Calculated properties

monoclinic CsKLi2Cd2O4 in Cm, monoclinic; vdW-DF-C09; energy of mixing from CsLiCdO2 and KLiCdO2 in the C2/m structure: 10.85 meV/atom